Calculated properties

| Compound | Symmetry | Case | Functional | Remark | Result |
|---|---|---|---|---|---|
| cotunnite-type manganous fluoride(010) | Pnma | 10.5 Å thick layer | r²SCAN+rVV10 | not the ground state | largest atomic spin magnetic moment 4.429 μB |
| Mg2ZnTe3(010) | Cc | 6.7 Å thick layer | HSE06 hybrid DFT | - | calculated smallest valence-to-conduction band gap at the same k-point 2.868 eV |
| HfTiSSe3 | Pm | two-dimensional (2D) nanosheet, 3-layer stack | rVV10 | - | DOS within ~0.2 eV of EF 0.153 states/eV per atom |
| GeSi2 | Pm | point defect B_Si (site 4 of 8), 1/16 substitution | SevenNet-0 (machine-learned potential) | - | substitutional energy 0.91 eV |
| Cd2ZnTe3(100) | C2 | 20.2 Å thick layer | r2SCAN meta-GGA | - | ionization energy 5.50 eV |
| Mn3FeB2C2 | Pm | - | r²SCAN+SOC | - | DOS within ~0.4 eV of EF 0.360 states/eV per atom; largest atomic spin magnetic moment 3.139 μB; max. abs. orbital moment on a single atom 0.042 μB |
| AgSbH5F | I4mm | - | SevenNet-0 (machine-learned potential) | - | highest zone-center phonon frequency of the computed cell 1897 cm^-1 |
| Ca3Ag3Ga | P-1 | - | DFT (PBEsol) | - | DOS within ~0.4 eV of EF 0.586 states/eV per atom |
| Ga4AlAs3Sb2 | Cm | - | DFT (PBEsol) | - | volume per atom 25.2 Å³/atom |
| Ti4Ru2Ir | P-1 | - | HSE06 hybrid DFT | doubtful: it includes the strain energy of another functional's geometry | enthalpy of mixing ΔH_mix from the R-3 end members Ti4Ir3 and Ti4Ru3 -49.50 meV per atom |
| Al2PSb(11-20) | R3m | 8.2 Å thick layer | BEEF-vdW | - | EA 4.33 eV |
| Ga4Al4ON7 | Cm | far configuration | HSE06 hybrid DFT | - | calculated maximum bandgap in the neighbourhood of the Fermi energy 3.049 eV; calculated ε(lowest unoccupied) − ε(highest occupied) 0.000 eV |
| Hf5Cu3 | P4/mmm | point defect Cu_Hf× (8-fold site), 32 atoms/cell | r2SCAN meta-GGA | - | DOS within ~0.4 eV of EF 0.688 states/eV per atom |
| fluorite calcium difluoride | - | point defect Pb_Ca, 1/16 substitution | r2SCAN meta-GGA | - | substitutional energy 5.31 eV |
| MnCuGa(11-20) | P-6m2 | 6.1 Å thick layer | PBEsol+SOC | - | DOS within ~0.2 eV of EF 0.665 states/eV per atom; largest atomic spin magnetic moment 3.301 μB; max. abs. orbital moment on a single atom 0.010 μB |
| Cs2MgSnS4 | I-42m | - | GAM | - | enthalpy of formation -0.87 eV/atom |